DFT-r2SCAN gives monoclinic Ni2NaO4 [P21/m, monoclinic] (remark: the magnetic order is undecided) a net magnetization of 0.1 μB per atom.
r2SCAN+rVV10 predicts that Rb2KTlTe4 [Pm] has a net magnetization of 0.0 μB per atom.